Calculated properties

Q: What does r2SCANh give for F3In3O3W in R3?
A: The median energy of the optical transitions is 5.070 eV.